First-principles data

| crystal | symmetry | theory | remark | result |
|---|---|---|---|---|
| tetragonal WB(001) on tetragonal TaAs(001) | - | r2SCAN+rVV10 | - | shortest nearest-neighbor distance across the interface 2.18 Å; ΔΦ (film relative to the substrate) 0.289 eV |
| orthorhombic K2SO4(100) on cubic ZnGa2O4(111) | - | r2SCAN+rVV10 | - | separation work 1.38 J/m^2; shortest nearest-neighbor distance across the interface 1.87 Å; interfacial dipole shift -1.22 eV |
| cubic Ag(111) on monoclinic B4C(010) | - | r2SCAN+rVV10 | - | shortest nearest-neighbor distance across the interface 2.18 Å; interfacial dipole shift -0.121 eV |
| Fm-3m Ar(110) on C2221 Y3TaO7(100), fit 3 | - | r2SCAN+rVV10 with HSE06 band edges | - | valence band offset Ev(film) − Ev(substrate) -5.53 eV; conduction band offset Ec(film) − Ec(substrate) -0.189 eV |
| cubic PbSe(100) on rhombohedral KLaS2(10-14) | - | r2SCAN+rVV10 | - | separation work 0.817 J/m^2; shortest nearest-neighbor distance across the interface 2.90 Å; interfacial dipole shift 1.08 eV |
| Ir3Ta/a-HfO2 interface | - | DFT-r2SCAN | a learned potential made the glass | separated-electrode WF 4.59 eV; unrelaxed work of separation 2.48 J/m^2 |
| monoclinic Zn3Mo2O9(10-2)/monoclinic BiVO4(010) heterointerface | - | r2SCAN+rVV10 with HSE06 band edges | - | valence band offset Ev(film) − Ev(substrate) 0.265 eV; conduction band offset Ec(film) − Ec(substrate) 1.53 eV |
| Cccm SrGa2Te4(010) on P63/mmc WSe2(0001) | - | r2SCAN+rVV10 with HSE06 band edges | - | valence band offset Ev(film) − Ev(substrate) 1.00 eV; conduction band offset Ec(film) − Ec(substrate) 0.432 eV |
| rhombohedral RbSmO2(0001) on trigonal La2O3(0001), fit 2 | - | r2SCAN+rVV10 | - | separation work 0.203 J/m^2; shortest nearest-neighbor distance across the interface 3.31 Å; interfacial dipole shift -0.455 eV |
| LaMg6Ge2 | C2/m, No. 12 | DFT-r2SCAN | - | enthalpy of formation -0.26 eV atom⁻¹ |
| cubic Nb(100) on cubic BaZrO3(100), fit 2 | - | r2SCAN+rVV10 | this method failed a lab check: work of separation | separation work 2.09 J/m^2 |
| cubic CdSe(110)/rhombohedral CaSnO3(01-12) heterointerface | - | r2SCAN+rVV10 with HSE06 band edges | - | valence band offset Ev(film) − Ev(substrate) 1.98 eV; conduction band offset Ec(film) − Ec(substrate) -1.44 eV |
| cubic NbN(100) on cubic Ar(111) | - | r2SCAN+rVV10 | this method failed a lab check: work of separation | separation work 0.241 J/m^2 |
| cubic SrMnO3(111) on hexagonal BaAl2O4(0001) | - | r2SCAN+rVV10 | - | separation work 1.98 J/m^2; shortest nearest-neighbor distance across the interface 1.83 Å; interfacial dipole shift -0.0908 eV |
| hexagonal WN(10-10)/cubic Mg3P2(110) interface | - | r2SCAN+rVV10 with HSE06 band edges | this method failed a lab check: a barrier's change between two metals on one substrate | n-type Schottky barrier 0.896 eV; p-type Schottky barrier 1.33 eV |
| orthorhombic LaRhO3(110) on trigonal SiO2(10-10) | - | r2SCAN+rVV10 | - | shortest nearest-neighbor distance across the interface 1.63 Å |
| SrPd2P2 | I4/mmm, No. 139 | r2SCAN+rVV10 | - | enthalpy of formation -0.92 eV atom⁻¹ |
| tetragonal Sn(100) on trigonal PtSe2(0001) | - | r2SCAN+rVV10 | - | separation work 0.554 J/m^2; shortest nearest-neighbor distance across the interface 3.08 Å; ΔΦ (film relative to the substrate) -0.836 eV |
| cubic YAg(100) on cubic CoAl2O4(100) | - | r2SCAN+rVV10 | this method failed a lab check: work of separation | separation work 3.61 J/m^2 |
| cubic SrMnO3(111) on orthorhombic PtF4(100), fit 2 | - | r2SCAN+rVV10 | - | separation work 2.21 J/m^2; shortest nearest-neighbor distance across the interface 1.95 Å; interfacial dipole shift -5.39 eV |
| cubic Ag(111) on orthorhombic ThS2(001), fit 2 | - | r2SCAN+rVV10 | - | shortest nearest-neighbor distance across the interface 2.58 Å; interfacial dipole shift 0.649 eV |
| AlOCl on PtSTe | - | r2SCAN+rVV10 with HSE06 band edges | - | conduction band offset Ec(top layer) − Ec(bottom layer) 2.30 eV |
| MgZnO (Mg fraction 0.125)/ZnO heterojunction on ZnO(0001) | - | HSE06+SOC | - | conduction band offset Ec(second layer) − Ec(first layer) -0.178 eV; computed energy gap of the first layer 2.74 eV; computed energy gap of the second layer 2.47 eV |
| rhombohedral InSe(0001) on cubic GeTe(111) | - | r2SCAN+rVV10 | - | separation work 0.360 J/m^2; shortest nearest-neighbor distance across the interface 3.29 Å; interfacial dipole shift 0.119 eV |
| cubic AgCl(111)/cubic GaAs(111)B heterointerface, fit 3 | - | r2SCAN+rVV10 with HSE06 band edges | - | valence band offset Ev(film) − Ev(substrate) -1.51 eV; conduction band offset Ec(film) − Ec(substrate) -0.453 eV |
| WGe2 on CdSe(0001) | - | DFT-r2SCAN | - | interfacial energy σ 0.999 J/m^2 |
| CdGaON | Pca21 | DFT-r2SCAN | - | shear modulus 53 GPa; Young's modulus 143 GPa |
| Be on top of SiGe(110) | - | DFT-r2SCAN | - | interfacial energy σ 1.62 J/m^2 |
| Lu3Si5 on AlGaAs2(001) | - | r2SCAN with HSE06 band edges | this method failed a lab check: a barrier's change between two contacts on one III–V crystal; this method failed a lab check: a barrier's change between two nitrides or other such compounds on Si or Ge | n-type Schottky barrier 0.386 eV; p-type Schottky barrier 1.35 eV |
| orthorhombic MoO3(100) on cubic SrS(100) | - | r2SCAN+rVV10 | - | separation work 0.448 J/m^2; shortest nearest-neighbor distance across the interface 2.58 Å; interfacial dipole shift 2.06 eV |
| P4/mmm TiAl(110) on R-3m KLuS2(0001) | - | r2SCAN+rVV10 | - | shortest nearest-neighbor distance across the interface 3.57 Å; interfacial dipole shift 2.33 eV |
| monoclinic Cu2GeS3(010)/cubic SrZrO3(110) heterointerface | - | r2SCAN+rVV10 with HSE06 band edges | - | valence band offset Ev(film) − Ev(substrate) 2.55 eV; conduction band offset Ec(film) − Ec(substrate) -1.06 eV |